First-principles data

Q: What does Boltzmann equation in PET-MAD, on a structure that the potential relaxed and DFT didn't give for CuPt-ordered GaAlAs$_{2}$ (temperature: 300)?
A: The mean phonon thermal conductivity κ$_{ph}$ at 300 K from the Peierls-Boltzmann equation with a learned interatomic potential is 40.06 W/m-K, the lattice thermal conductivity along the most conductive direction at 300 K from the Boltzmann transport equation with a machine-learned potential is 42.47 W/m-K, the Boltzmann-transport lattice thermal conductivity κ$_{l}$ along the poorest-conducting direction at 300 K from a machine-learned force field is 35.25 W/m-K, the anisotropy factor κ$_{lat}$(max)/κ$_{lat}$(min) at T = 300 K from the BTE with MLIP force constants is 1.20, the mean phonon thermal conductivity κ$_{ph}$ at 300 K for isotopically pure material (Boltzmann transport, machine-learned force field) is 40.77 W/m-K and the average phonon broadening relative to mode frequency at 300 K from the BTE with a machine-learning force field is 0.35 %.
Experiment gives Al0.5Ga0.5As (alloy, F-43m) a thermal conductivity of 11 W/(m K) (alloy).

Q: What does Boltzmann equation in PET-OMat, on a structure that the potential relaxed and DFT didn't give for α-MnMoO4 (C2/m) (temperature: 300) (remark: without scattering by spins)?
A: The mean phonon thermal conductivity κ$_{ph}$ at 300 K from the Peierls-Boltzmann equation with a learned interatomic potential is 1.34 W/m-K, the lattice thermal conductivity along the most conductive direction at 300 K from the Boltzmann transport equation with a machine-learned potential is 1.46 W/m-K, the Boltzmann-transport lattice thermal conductivity κ$_{l}$ along the poorest-conducting direction at 300 K from a machine-learned force field is 1.17 W/m-K, the anisotropy factor κ$_{lat}$(max)/κ$_{lat}$(min) at T = 300 K from the BTE with MLIP force constants is 1.24, the mean phonon thermal conductivity κ$_{ph}$ at 300 K for isotopically pure material (Boltzmann transport, machine-learned force field) is 1.34 W/m-K and the 300 K lattice thermal conductivity (LTC) along a from the Peierls–Boltzmann equation using a machine-learned potential is 1.43 W/m-K.

Q: What does Boltzmann equation in PET-OMat, on a structure that the potential relaxed and DFT didn't give for cubic zinc gallate (#227) (temperature: 300)?
A: The mean phonon thermal conductivity κ$_{ph}$ at 300 K from the Peierls-Boltzmann equation with a learned interatomic potential is 18.47 W/m-K, the lattice thermal conductivity along the most conductive direction at 300 K from the Boltzmann transport equation with a machine-learned potential is 18.47 W/m-K, the Boltzmann-transport lattice thermal conductivity κ$_{l}$ along the poorest-conducting direction at 300 K from a machine-learned force field is 18.47 W/m-K, the anisotropy factor κ$_{lat}$(max)/κ$_{lat}$(min) at T = 300 K from the BTE with MLIP force constants is 1.00, the mean phonon thermal conductivity κ$_{ph}$ at 300 K for isotopically pure material (Boltzmann transport, machine-learned force field) is 18.73 W/m-K and the average phonon broadening relative to mode frequency at 300 K from the BTE with a machine-learning force field is 1.75 %.
Measurements on ZnGa2O4 (Fd-3m) find a thermal conductivity of 22.1 W/(m K) (spinel, single crystal, 298 K).

Q: What does Boltzmann equation in PET-MAD, on a structure that the potential relaxed and DFT didn't give for tetragonal Ga$_{4}$SnSb$_{2}$Te (#121) (temperature: 300)?
A: The mean phonon thermal conductivity κ$_{ph}$ at 300 K from the Peierls-Boltzmann equation with a learned interatomic potential is 14.13 W/m-K, the lattice thermal conductivity along the most conductive direction at 300 K from the Boltzmann transport equation with a machine-learned potential is 14.55 W/m-K, the Boltzmann-transport lattice thermal conductivity κ$_{l}$ along the poorest-conducting direction at 300 K from a machine-learned force field is 13.30 W/m-K, the anisotropy factor κ$_{lat}$(max)/κ$_{lat}$(min) at T = 300 K from the BTE with MLIP force constants is 1.09, the mean phonon thermal conductivity κ$_{ph}$ at 300 K for isotopically pure material (Boltzmann transport, machine-learned force field) is 14.41 W/m-K and the average phonon broadening relative to mode frequency at 300 K from the BTE with a machine-learning force field is 0.69 %.